Calculated properties

r2SCAN+rVV10 predicts that BiMg2S (No. 166) has a formation energy of -0.9 eV per atom. PET-OMat-S (machine-learned potential) predicts that PdNaCsH2 (No. 160) has a formation energy of -0.2 eV per atom. r²SCAN gives Ag3Ru3W2 (No. 38) a formation energy of 0.5 eV per atom. r²SCAN gives WGeSi (No. 15) a formation energy of 0.1 eV per atom. r2SCAN+D3(BJ)-ATM predicts that Cs2SI4Br2 (No. 139) (remark: doubtful: it includes the strain energy of another functional's geometry) has a formation energy of -1.1 eV per atom. r²SCAN gives ordered MnAlSi0.5Ge0.5 (No. 74) a formation energy of -0.2 eV per atom. When AlNaSiO4 (nepheline, P63) is measured, the formation enthalpy is -2095.1 kJ/mol (298 K). GGA-PBEsol gives AlNaSiO4 (No. 82) a formation energy of -2.8 eV per atom. GGA-PBEsol predicts that PdTi6As2 (No. 189) has a formation energy of -0.7 eV per atom.